DFT results

We ran HSE06 (on a learned potential's structures, which DFT didn't relax again where its forces were small, with any size correction from that potential's own relaxations, and in HSE06's lattice) on BeAg2SiS4 (I-4) and found that its migration barrier for Ag by vacancies in all three directions, by HSE06 is 0.317 eV.